DFT (r2SCAN) predicts that MnAsO2At in P2_1/m, #11 has a mh* along b of 0.28 mₑ, a c-axis hole mass mh,c of 2.0 mₑ and a mh* normal to the bc plane of 18 mₑ. DFT (r2SCAN) predicts that Sm(OH)2Cl in Pnma has a c-axis hole mass mh,c of 0.99 mₑ, a mh* along b of 3.2 mₑ and a hole mass along the a-axis of 3.7 mₑ. r²SCAN+rVV10 gives C13H11BrO2S in P-1, #2 an effective hole mass 21° away from the [1−11] direction of 21 mₑ and an effective hole mass 11° away from the [110] direction of 25 mₑ. DFT (r2SCAN) gives RbSr4(BO3)3 in Ama2, #40 a hole mass along the a-axis of 5.0 mₑ, a c-axis hole mass mh,c of 11 mₑ and a mh* along b of 31 mₑ. r²SCAN+rVV10 predicts that C8H10N4OS2 in P21 has a hole mass along the a-axis of 1.3 mₑ and a mh* along b of 2.9 mₑ. r²SCAN+rVV10 gives C8H16N2O6S in C2/c, #15 a c-axis hole mass mh,c of 5.3 mₑ, a mh* along b of 10 mₑ and a mh* normal to the bc plane of 14 mₑ. DFT (r2SCAN) predicts that NaAgZr2F11 in P-1, #2 has a [110] hole mass of 5.8 mₑ. DFT (r2SCAN) gives Rb2BaSnO4 in I-4, #82 an ab-plane hole mass of 4.9 mₑ and a c-axis hole mass mh,c of 42 mₑ. DFT (r2SCAN) predicts that KTl2AgF8 in Pmmm has a mh* along b of 4.2 mₑ. r²SCAN+rVV10 predicts that KSmIn2Br6 in R3, #146 has an ab-plane hole mass of 3.0 mₑ and a c-axis hole mass mh,c of 13 mₑ. DFT (r2SCAN) gives YAgCr2O8 in I-4 an ab-plane hole mass of 4.8 mₑ. r²SCAN+rVV10 gives NaLuSe2 in R-3m an ab-plane hole mass of 0.47 mₑ and a c-axis hole mass mh,c of 3.4 mₑ. DFT (r2SCAN) predicts that BaLuHO2 in P3_221, #154 has an ab-plane hole mass of 1.9 mₑ and a c-axis hole mass mh,c of 0.98 mₑ. DFT (r2SCAN) gives NaCuHfS3 in Cmcm, #63 a hole mass along the a-axis of 0.31 mₑ, a c-axis hole mass mh,c of 1.0 mₑ and a mh* along b of 50 mₑ. DFT (r2SCAN) gives K3Bi3SnO8 in R-3m, #166 an ab-plane hole mass of 1.6 mₑ and a c-axis hole mass mh,c of 7.1 mₑ. DFT (r2SCAN) gives Rb2CeU3O12 in R-3m, #166 an ab-plane hole mass of 3.3 mₑ and a c-axis hole mass mh,c of 9.3 mₑ.